SrFe(PO4)F2 in P21/c by DFT-HSE06 -> magnitude of the largest Fe magnetic moment within atomic spheres 4.09 μB
SrNi2(AsO4)2·2H2O in C2/m by DFT-HSE06 -> magnitude of the largest Ni magnetic moment within atomic spheres 1.73 μB
CoMoSeO6 in P21212 by DFT-HSE06 -> magnitude of the largest Co magnetic moment within atomic spheres 2.62 μB
Ba3V4(PO4)6 in P21 by DFT-HSE06 -> magnitude of the largest V magnetic moment within atomic spheres 1.55 μB